| Compound | Space group | Case | Functional | Remark | Result |
|---|---|---|---|---|---|
| AuAl₂ | Fm-3m | vacancy-mediated Sc diffusion, on Al's site, paired with a vacancy of Al, rich limits set by the pure elements or spontaneous vacancies, ignoring other compounds | PBEsol on r²SCAN geometries | the same calculation in r2SCAN missed its lab check; diffusion in real samples may be far faster | diffusion activation energy at the equilibrium vacancy concentration under Au-rich conditions 2.08 eV; diffusion activation energy at the equilibrium vacancy concentration under Al-rich conditions 2.76 eV |
| ZrSiO4 | I41/amd | Au migration by the interstitial mechanism, path: the lowest for long-range travel along one line, charge -1 | DFT-r2SCAN | a rival form or path lies close; not checked against measurements | ΔVm (> 0 if the migration barrier rises under compression) 1.8 Å3; slope of migration energy vs. tensile biaxial strain in the (001) plane -88 meV/%; lowest (signed) strain coefficient of the migration energy among orientations, under uniaxial tension along [100] -95 meV/%; max. dE_m/dε over orientations (uniaxial stress ∥ [100], tensile ε > 0) 10 meV/% |
| initially bare Ge(100), with buckled dimers (p(2×2)), then modified (added HCl: 0.8 per nm²) | - | recoil ejection of H from the surface, kick along the outward normal to the H atom, which has 1 H-Ge bond to the surface and lies 0.52 Å below the highest atom, 1.28 nm² cell at 0 K | DFT-r2SCAN | this method missed its lab check on differences between elements' cohesive energies | neutral H removal energy at frozen geometry 3.14 eV |
| clean (0001) surface of β-Si₃N₄ | - | surface N atom (bonded to 3 Si, and to Al of the adsorbate; 1.5 Å below the adsorbate-free surface's top heavy atom) beside the adsorbed product of the step AlMe2(OiPr) → AlMe(OiPr)* + Me*, coverage 0.67 per nm² | PBEsol ΔSCF on r²SCAN+rVV10 geometries | its lab check passed, but had no case like this; the surface is metastable, as it has a lower form; the product may have lower forms | N 1s core ionization energy (relative to the vacuum level of the surface with no adsorbate, calibrated using one experimental peak) 403.05 eV; N 1s binding energy shift relative to the substrate peak 0.24 eV |
| Si | Fd-3m | Ta substituting for Si at the 90° Shockley partial, Burgers vector 1/6⟨112⟩, line along ⟨110⟩, glide plane (111), core structure: glide set, with the double-period reconstruction, one defect per 15.4 Å of line | dielectric-dependent r²SCAN hybrid on r²SCAN geometries | the same calculation in r2SCAN missed its lab check | dislocation binding energy of the defect with charge 0, positive if attractive 1.36 eV |
| pristine ruthenium (0001) substrate | - | O atom (bonded to C and Hf, and to Ru of the surface; one of 3 alike) of intact adsorbed Hf(OEt)4, coverage 0.63 per nm² | PBEsol ΔSCF on r²SCAN+rVV10 geometries | not checked against measurements | core-level O 1s binding-energy shift (relative to O bonded to C and Hf in gaseous Hf(OEt)4, a mean over 4 such atoms, after adding the adsorbate-free surface's work function) -0.44 eV |
| BN | F-43m | C on B's site next to Si on B's site, charge 0, Cs symmetry, atom: the defect's Si, with 4 N and 1 C as neighbours | DFT-r2SCAN | - | highest single-atom vibrational wavenumber with all other atoms frozen 721 cm-1; middle principal Einstein frequency of the atom with the rest of the lattice held fixed 709 cm-1; Einstein wavenumber along the softest principal axis (all other atoms fixed) 601 cm-1 |
| hydroxylated monoclinic-phase HfO₂(-111) at 2.3 terminal plus 2.3 bridging OH per nm² | - | reaction O-H* + AsCl3 → O-AsCl2* + HCl (first ligand exchange), 1.31 nm² cell | HSE06-D3(BJ)//r²SCAN+rVV10 | the reference surface relaxed to a lower form; the surface rearranged as it relaxed | slab LUMO energy relative to vacuum after the reaction step (any gaseous product removed) -2.77 eV |
| InP | F-43m | Ge_P at the In core of the 30° Shockley partial dislocation, Burgers vector 1/6⟨112⟩, line along ⟨110⟩, glide plane (111), core structure: glide set, with its core atoms paired along the line, one defect per 16.7 Å of line | DFT-r2SCAN | not checked against measurements; includes the potential of a charged line, which depends on the cell | ε(+1/-1) − E_VBM,bulk at the core 0.81 eV |
| N diffusion along the coincidence interface of Cu(111) with Ru(0001) | - | matched at 13:12 surface cells, rotated by 16.1°, Ru strained by -2.7% and -2.7% | DFT-r2SCAN | this method missed its lab check; an idealized interface | interstitial N energy relative to the most stable N site there 0.00 eV |
| C₂H₄ on the 0.5 ML threefold-O (2×1) precovered W(110) surface | - | coverage 0.88 per nm², intact | r²SCAN+rVV10 | - | net QTAIM charge of the adsorbate -0.59 e; adsorbate-induced work function change -0.35 eV |
| Zn2 cluster adsorbed on graphene | - | lowest form found, unreacted with the surface | DFT-PBEsol | the same calculation in r2SCAN+rVV10 missed its lab check | Eb/n relative to isolated adatoms (positive = attractive) 0.06 eV; dissociation energy for loss of one atom as an isolated adatom 0.13 eV; E_form per atom (vs. bulk metal) 1.47 eV; per-atom atomisation energy of the adsorbed cluster into gas-phase atoms, leaving the clean slab 0.11 eV |
| the reaction Mo((CH3)3CN)2(N(CH3)2)2* → Mo(CH3C(CH2)(CH3)N)((CH3)3CN)(N(CH3)2)2* + H* on Mo(321) precovered with 3.0 N(CH3)2 per nm² | - | 1.67 nm² cell | r²SCAN+rVV10//rev-vdW-DF2 | the same calculation in rev-vdW-DF2 missed its lab check on clean surfaces' barriers; any barrier to entering the layer is left out; the top lies below the separated reactants or products | ETS relative to the gas-phase reactant -0.79 eV |
| SiO₂ on Si₀.₅Ge₀.₅(001) pseudomorphic to Si | - | Ge atom (bonded to 2 Si at 2.41 to 2.58 Å and 2 Ge at 2.45 to 2.46 Å; 4.2 Å from the defect's centre; 7.7 Å into the Si0.5Ge0.5 from the other interface) at interstitial H (charge -1; 7.9 Å into the Si0.5Ge0.5 from the interface) in a stack | PBEsol ΔSCF on HSE06 geometries | atoms' shifts narrowly missed their lab check; one small model of the interface; the alloy is an ordered stand-in | ΔEB(Ge 2p) relative to the same atom in the defect-free system -0.63 eV; Ge 2p ΔBE, initial-state part (with defect minus without, same atom) -0.59 eV; Ge 2p chemical shift due to final-state effects, relative to the same atom in the defect-free system -0.04 eV |
| amorphous In-Ga-Zn-O (In:Ga:Zn = 3:1:2) | - | O atom (bonded to 1 In, 1 Ga and 1 Zn; 3.26 Å from the defect) at interstitial H (charge -1; as a hydroxyl; nearest metals Zn at 2.4 Å, Zn at 2.5 Å, Ga at 2.9 Å, Ga at 3.2 Å and In at 3.3 Å) | DFT-r2SCAN | such values missed their lab check; a learned potential made the glass; it may ionize in a larger cell; metals trap two of the electrons, and in HSE06 such forms are almost never as stable as charge +1; includes a lasting rearrangement of the glass | nuclear quadrupole coupling constant C_Q of ¹⁷O 4.95 MHz; quadrupolar asymmetry parameter ηQ 0.35 |
| the reaction Co(iPr-dad)2* → Co(iPr-dad)* + iPr-dad* on Si-terminated CoSi2(111) precovered with 16.1 Si per nm² | - | 1.49 nm² cell, iPr-dad: 1,4-diisopropyl-1,4-diazabutadiene | r²SCAN+rVV10//rev-vdW-DF2 | the same calculation in rev-vdW-DF2 missed its lab check on clean surfaces' barriers; the surface itself rearranges; only an estimate, as no saddle converged; it binds differently on the clean surface | ΔΔE_TS (covered − clean, each vs. gas phase) 1.07 eV |